Task: estimate the a calculation of effective masses (r2SCAN on HSE06+D3's structure, without spin-orbit coupling) result for In4Sb2Se9 (space group P2_1/m, monoclinic).
Answer: absolute CBM offset between spin channels 0.00 eV, vertical energy gap from the conduction band edge to the next band up 0.25 eV, minimum VB1–VB2 splitting over states near the VBM 0.01 eV, hole effective mass in the lightest direction 0.67 m_0, maximum eigenvalue of the hole effective-mass tensor 3.84 m_0 and energy separation between the VBM and the opposite-spin valence band edge 0.00 eV